Calculated properties

According to RPBE on rescaled r²SCAN geometries, a free-standing 1.81 nm thick (111) film of AlRu [Pm-3m] (21 atomic layers, both faces Al-terminated, 300 K, current along [10-1]) (remark: not checked against measurements) has a ballistic conductance per unit width of 18.8 G₀/nm, an area-specific ballistic conductance G_bal/A of 0.797 ×10¹⁵ S/m², a Sharvin conductance per unit area relative to the bulk value of 0.601 and a (σ/τ)/(σ/τ)_bulk at equal constant τ of 0.347.

According to RPBE//r²SCAN+rVV10, the reaction AlMe2* → AlMe* + Me* (further dissociation; following AlMe3 → AlMe2* + Me*; the grafted Al is bonded to three Mo of the surface) on uncovered Mo(110) surface (1.12 nm² cell) (remark: not checked against measurements) has an E_rxn of -0.15 eV and a reaction energy to the product, at the best site found of -0.55 eV.

At the DD-r²SCAN level, the (V(Ga)–As(N)) defect complex in GaN (net spin 0 μB at charge -1 and 1 μB at charge -2) (remark: the same atoms are lower as another defect; one charge is never the lowest (negative U)) shows a (-1/-2) defect level above the top of the valence band of 2.55 eV and a (-1/-2) defect level below the bottom of the conduction band of 1.14 eV.

At the HISS level, self-trapped holes (a peroxide at charge +2) in amorphous In-Ga oxide (In:Ga = 1:1) (on atoms within a few Å of an O site at the top of the valence band, originally bonded to Ga at 1.85 Å, In at 2.02 Å, In at 2.22 Å, Fermi level at the conduction band minimum, against the perfect film) (remark: a learned potential made the glass; not checked against measurements, and a related check on crystals missed; a single hole may be bound too weakly; one site in one model) shows a ΔEf (charge +1) of 2.50 eV.

At the PBE0-D3(BJ) level, the gas-phase reaction Pt(PMe3)4 → Pt(PMe3)3 + PMe3 shows a Pt-P bond distance to the departing ligand in the reactant complex of 2.271 angstrom, a total WMBO to the leaving ligand of 0.49, a relaxed stretching force constant of the bond being broken of 176 N/m, a sum of Bader atomic charges over the leaving ligand in the reactant of 0.16 e and a vertical electronic dissociation energy (unrelaxed fragments) of 191 kJ/mol.

According to ωB97X-D3(BJ), gaseous BClI⁻ (singlet, anion of: chloroiodoboron) has a zero-point vibrational energy (ZPVE) of 0.067 eV.

At the optB88-vdW//rev-vdW-DF2 level, CF4 adsorbed on Cu(111) (remark: the same calculation in rev-vdW-DF2 missed its lab check on binding energies) shows a harmonic free energy of adsorption at 10 Pa and 200 °C of 0.85 eV, a harmonic free energy of adsorption at 10 Pa and 300 °C of 1.05 eV and a harmonic free energy of adsorption at 10 Pa and 400 °C of 1.25 eV.

At the r²SCAN+rVV10 with PBEsol's Born charges and ε∞ level, perovskite BaTiO3 with 2 Hf for Ti in 8 formula units (one quasi-random cell, stress-free, space group Cm, pseudocubic axes a ≤ b ≤ c, single domain at 0 K and fixed strain) (remark: this method missed its lab check; the cell is polar, so this may be a frozen ferroelectric's response) shows a smallest principal component of the static permittivity tensor of 23.9, a median eigenvalue of the static permittivity tensor εs of 43.6 and a static dielectric constant κ along the highest-permittivity principal axis of 47.6.

According to HSE06 ΔSCF on r²SCAN+rVV10 geometries, a surface Mg atom (bonded to 5 O, and to C of the adsorbate; level with the adsorbate-free surface's top heavy atom) beside intact adsorbed AlMe3 on bare MgO(100) (coverage 0.71 per nm²) (remark: its lab check passed, but had no case like this; its calibration, in a metal, may not carry over) has a Mg 2p3/2 core-level binding energy (CLBE, from the surface's pre-adsorption vacuum level, aligned to one measured peak) of 53.86 eV.

At the transition-state theory on r²SCAN-D4//PBE0-D3(BJ) level, the gas-phase reaction AsMe3 + HF → AsMe2F + CH4 (remark: not checked against measurements; the barrier from the reactants' complex may be much higher) shows a log10 of the reaction frequency per molecule (s⁻¹) in 100 Pa of co-reactant at 200 °C of -16.3, a log10 of the reaction frequency per molecule (s⁻¹) in 100 Pa of co-reactant at 300 °C of -12.8 and a log10 of the reaction frequency per molecule (s⁻¹) in 100 Pa of co-reactant at 400 °C of -10.4.

At the ωB97M-V/SMD//B3LYP-D4 with 12 explicit outer waters level, [AsO3(HO2)]²⁻(aq) (tetrahedral, singlet, ligand bound by 1 O, protonated at O; ligand, in any protonation state: peroxide) shows a total intrinsic atomic orbital (IAO) charge on the outer waters of -0.60 e.

At the HSE06 (relaxed in HSE06) level, chlorine interstitial defect in a-In-Zn-O, In/Zn = 2/1 (at a site where it rests at charge -1 as a chloride ion, with Cl bonded to Zn at 2.43 Å, In at 2.55 Å, Fermi level at the conduction band minimum, against ½Cl2) (remark: a learned potential made the glass; not checked against measurements; one site in one model; the glass itself moved as HSE06 relaxed it) shows a ΔEf (charge -1) of -0.27 eV.

According to r²SCAN+rVV10, La-doped wurtzite ZnO with La on 12.5% of cation sites and charge-compensating vacancies on 6.25% of cation sites (stress-free, one quasi-random Zn39La6O48 cell) has a mean Bader charge on Zn atoms of 1.28 e, a mean Bader charge on La atoms of 2.11 e and a mean Bader charge on O atoms of -1.30 e.

According to a collision-limit estimate on ωB97M-V//PBE0-D3(BJ), the gas-phase reaction AlH2(OMe) → AlH2 + OMe (remark: not checked against measurements) has a common logarithm of an upper bound on the high-pressure-limit rate constant in s⁻¹ at 200 °C of -35.4, a common logarithm of an upper bound on the high-pressure-limit rate constant in s⁻¹ at 300 °C of -26.2 and a common logarithm of an upper bound on the high-pressure-limit rate constant in s⁻¹ at 400 °C of -19.6.

According to transition-state theory on rev-vdW-DF2//r²SCAN+rVV10, the reaction O-H* + AlMe2(OiPr) → O-AlMe2* + iPrOH (AlMe2(OiPr) = isopropoxodimethylaluminium) at a full inhibitor layer of (dimethylamino)trimethylsilane (bound by SiMe3(NMe2) + H* → SiC3H9* + C2H7N; 2.7 per nm²), less one molecule per cell, on amorphous Al2O3 with 7.2 OH per nm² (1.11 nm² cell, gas at 10 Pa) (remark: not checked against measurements; one patch of a glass that a learned potential made; the slab has a lower form; with estimated vibrations) has an Arrhenius activation energy for desorption of the gaseous product at 250 °C of 0.59 eV, a base-10 logarithm of the product desorption rate constant in s⁻¹ at 250 °C of 12.3 and a log10 of the reaction probability at 250 °C of 0.0.

According to r²SCAN+rVV10, the band of the wag of CH2 bonded to C and S (mixed with the rock of CH3 bonded to C; one mode per cell) at the reacting site after the step EtSH → SEt* + H* (EtSH dissociates at a bond to H) on Ru(0001) (clean) (1.0 nm² cell) (remark: the product may have lower forms) has a weight of the assigned motion in the band of 70 %.